Task: estimate the PBEsol result for N3 Zr4 (Cmmm) (+2.4% biaxial strain in the (001) plane).
Answer: average DOS within approximately ±0.2 eV of the Fermi level 0.435 states/eV per atom, E(ε) − E(0) 19.19 meV atom⁻¹ and ⟨σ_∥⟩ (tension positive) 9.279 GPa

Task: estimate the r2SCAN result for VMoCr2C2 (Pm).
Answer: E_form -0.2 eV/atom

Task: estimate the AM05 result for Co2 Sn4 Zn1 (R-3m).
Answer: average DOS within approximately ±0.2 eV of the Fermi level 0.511 states/eV per atom

Task: estimate the PBEsol result for Ag1 Au1 Cu3 In1 (P3m1).
Answer: average DOS within approximately ±0.4 eV of the Fermi level 0.297 states/eV per atom